First-principles data

r²SCAN+rVV10 run on C10H12Br2O4 [P21/c] finished: average QTAIM charge of C = 0.39 e, average QTAIM charge of H = 0.10 e, average QTAIM charge of O = -1.18 e, average QTAIM charge of Br = -0.18 e
r2SCAN run on Cu5Au6Ga [Immm] finished: average QTAIM charge of Cu = 0.36 e, average QTAIM charge of Au = -0.43 e, average QTAIM charge of Ga = 0.74 e
r2SCAN run on EuIrP [P2_13] finished: average QTAIM charge of Eu = 1.40 e, average QTAIM charge of Ir = -0.95 e, average QTAIM charge of P = -0.45 e
r²SCAN+rVV10 run on Fr2HfSe3 [Cmcm] finished: average QTAIM charge of Fr = 0.80 e, average QTAIM charge of Hf = 2.02 e, average QTAIM charge of Se = -1.21 e
r2SCAN run on CeBePuN3 [P21/m] finished: average QTAIM charge of Ce = 1.93 e, average QTAIM charge of Be = 1.69 e, average QTAIM charge of Pu = 1.93 e, average QTAIM charge of N = -1.85 e
r²SCAN+U run on Tl2UF7 [C2/c] finished: average QTAIM charge of Tl = 0.91 e, average QTAIM charge of U = 3.19 e, average QTAIM charge of F = -0.72 e
r2SCAN run on Mg2Zr3Rh3 [P6_3/mcm] finished: average QTAIM charge of Mg = 1.54 e, average QTAIM charge of Zr = 1.34 e, average QTAIM charge of Rh = -2.36 e
r²SCAN+rVV10 run on K2AcPuSe4 [P2/m] finished: average QTAIM charge of K = 0.80 e, average QTAIM charge of Ac = 1.99 e, average QTAIM charge of Pu = 1.76 e, average QTAIM charge of Se = -1.34 e
r²SCAN+rVV10 run on C10H24Cl4CuN4S2 [P-1] finished: average QTAIM charge of N = -1.30 e, average QTAIM charge of H = 0.18 e, average QTAIM charge of Cu = 0.98 e, average QTAIM charge of C = 0.22 e, average QTAIM charge of S = 0.20 e, average QTAIM charge of Cl = -0.65 e
r²SCAN+rVV10 run on C6H18Br4N2Po [Cc] finished: average QTAIM charge of N = -1.11 e, average QTAIM charge of H = 0.18 e, average QTAIM charge of C = 0.10 e, average QTAIM charge of Po = 0.81 e, average QTAIM charge of Br = -0.59 e
r2SCAN run on calcium scandate [Cmcm] finished: average QTAIM charge of Ca = 1.57 e, average QTAIM charge of Sc = 2.06 e, average QTAIM charge of O = -1.42 e
r2SCAN run on SrCu2OSe [Cmcm] finished: average QTAIM charge of Sr = 1.53 e, average QTAIM charge of Cu = 0.40 e, average QTAIM charge of O = -1.39 e, average QTAIM charge of Se = -0.95 e